{"compound": "1T-titanium ditelluride", "system": "biaxial ε∥ = -1.6%, (0001) plane", "method": "LDA", "density of states within about 0.2 eV of the Fermi level [states/eV per atom]": 0.510, "mean Fermi velocity [10⁵ m/s]": 4.288}
{"compound": "ZnMgO2", "space_group": "P3m1", "system": "biaxial ε∥ = +3%, (0001) plane", "method": "PBEsol", "strain normal to the (0001) plane [%]": -4.421}
{"compound": "Fe3Mn", "space_group": "Pm-3m", "method": "MEAM (force field)", "lowest optical phonon at the zone centre (negative if imaginary) [cm⁻¹]": 129.1}
{"compound": "dicobalt germanide", "space_group": "Pnma", "system": "-2.25% uniaxial deformation along [100]", "method": "PET-OMat-S (machine-learned potential)", "energy relative to the unstrained cell [meV/atom]": 4.271, "uniaxial stress, positive in tension [GPa]": -5.435}
{"compound": "CdMgSe2", "space_group": "R3m", "method": "PBEsol", "lowest optical phonon at the zone centre (negative if imaginary) [cm⁻¹]": 42.39}
{"compound": "In2AlP2As", "space_group": "I-4m2", "method": "PBEsol", "volume [Å³/atom]": 24}
{"compound": "boron subphosphide", "space_group": "R-3m", "method": "PBEsol", "lowest optical phonon at the zone centre (negative if imaginary) [cm⁻¹]": 323.9, "mean electronic relative permittivity": 7.613, "long-wavelength refractive index (mean over directions)": 2.759, "birefringence (extraordinary less ordinary index)": 0.002, "experiment": "refractive index = 2.8 (at 589 nm, in the basal plane, 300 K)"}
{"compound": "Nb3AsP2", "space_group": "C2", "system": "+0.8% biaxial strain in the (100) plane", "method": "PET-OMAD-S (machine-learned potential)", "energy relative to the unstrained cell [meV/atom]": 1.926, "mean in-plane stress, positive in tension [GPa]": 2.314}
{"compound": "Ta2CoRbO7", "space_group": "Pmma", "method": "r2SCAN", "largest spin moment on one atom [μB]": 1.790}
{"compound": "cubic perovskite lead zirconate", "method": "PBEsol", "shear modulus (Hill average) [GPa]": 82.28, "Young's modulus (Hill average) [GPa]": 212.5, "elastic constant C11 [GPa]": 327.3, "elastic constant C12 [GPa]": 91.23, "elastic constant C44 [GPa]": 64.41, "experiment": "C11 = 180.3 GPa (cubic perovskite, single crystal, paraelectric phase, softened close to the antiferroelectric transition temperature, Brillouin light scattering), C44 = 62.6 GPa (cubic perovskite, single crystal, paraelectric phase, close to the antiferroelectric transition temperature, Brillouin light scattering)"}
{"compound": "phosphorus pentaselenide", "space_group": "Fdd2", "system": "biaxial ε∥ = +1.2%, (100) plane", "method": "PBE+rVV10L", "hole mass (harmonic mean over directions) [m_e]": 0.826}
{"compound": "GaAlBN3", "space_group": "P3m1", "method": "rev-vdW-DF2", "lattice constant a [Å]": 2.927, "lattice constant c [Å]": 14.79, "density [g/cm³]": 4.524, "mean distance to the nearest neighbour [Å]": 1.773}
{"compound": "InSc2N3", "space_group": "P-3m1", "system": "biaxial ε∥ = +2%, (0001) plane", "method": "GW (G₀W₀@PBE)", "computed band gap [eV]": 2.1}
{"compound": "Fe2STe", "system": "sheet", "method": "MS2", "remark": "doubtful", "work function [eV]": 4.4}
{"compound": "CdSeMoO6", "system": "two-dimensional (2D) nanosheet, biaxial in-plane strain ε = +1.5%", "method": "HSE06@PBE", "computed smallest direct gap [eV]": 5.043}
{"compound": "2H-aluminum phosphide", "system": "+3% uniaxial deformation along [1-100]", "method": "GW (G₀W₀@PBE)", "computed band gap [eV]": 2.5, "experiment": "unstrained AlP (zinc blende, F-43m): band gap = 2.43 eV (298 K)"}